DFT results

We ran HISS+SOC on hexagonal LaPdSi (P-6m2) and found that its elastic Debye temperature is 235.7 K.